| formula | symmetry | case | theory | remark | effective mass of electrons [mₑ] |
|---|---|---|---|---|---|
| YLaCl6 | No. 174 | (0001) biaxial strain, ε = +3% | DFT-PBEsol | - | 2.28 |
| MgZnSi2N4 | No. 4 | - | DFT-PBEsol | - | 0.35 |
| Al4P3As | No. 38 | +2.4% axial strain along [010] at fixed cross-section | rSCAN | doubtful | 0.31 |
| Mg2Cd2Te3Se | No. 5 | -1.5% biaxial strain parallel to (001), zero out-of-plane strain | PW91 | - | 0.14 |
| Sn5MgO6 | No. 99 | (001) biaxial strain, ε = -0.8% | DFT (LDA) | doubtful: the gap is so narrow that the bands may be inverted | 0.33 |
| Al7Te10 | No. 155 | (10-10) biaxial strain, ε = +0.5% | DFT (LDA) | doubtful: the k-points may have missed a band edge, or a crossing of bands | 0.71 |
| chalcopyrite MgSiP2 | I-42d | +3% biaxial strain in the (001) plane | DFT-PBE | - | 0.37 |
| MgPb4S3Se2 | Cm | - | DFT-r2SCAN | - | 0.24 |